DFT results

r2SCAN+SOC run on Ta4VGe3 (tantalum vanadium germanide) (space group I4/mcm), (1 0 0) face, d_slab = 10.0 Å finished: calculated band gap = 0.0 eV
vdW-DF-C09 run on intermetallic W3RuIr2 (space group P4/mmm) finished: density of states within about 0.2 eV of the Fermi level = 0.656 states/eV per atom
HSE06 run on NbCrB8 (space group C2/m) finished: longitudinal speed of sound in a polycrystal = 11.04 km/s, transverse speed of sound in a polycrystal = 6.940 km/s, elastic Debye temperature = 1130 K
HSE12 run on NdOs4P12 (space group Im-3) finished: density of states within about 0.4 eV of the Fermi level = 0.233 states/eV per atom, spin polarisation near the Fermi level = -3.98 %, largest spin moment on one atom = 3.048 μB
r2SCAN+D3(BJ) run on laitakarite (Bi4Se3), substitutional Sc on the Bi site (6-fold site), substituted fraction x = 1/16 finished: lattice constant a = 4.244 Å, lattice constant c = 40.82 Å, mean distance from the doped site to its 6 nearest neighbours = 2.777 Å, change in volume per atom = -0.930 %
MACE-MPA-0 (machine-learned potential) run on AlFe9Si6 (space group P1), middle pair (remark: doubtful: the cells may differ in a second way, such as a distortion that only some of them made, so their differences needn't come from the stated change) finished: interaction energy of the pair (negative for attraction) = 0.376 eV
PBEsol0 run on FeSO4 (space group Pnma), Ga substituting for Fe, 1 in 8 finished: calculated gap between filled and empty levels = 0.703 eV, net spin moment of the cell = 27 μB, largest spin moment on one atom = 3.609 μB
r2SCAN run on intermetallic MnFe2Co3 (space group Cmmm), (0 1 0) face, d_slab = 4.0 Å finished: net magnetic moment = 2.5 μB per atom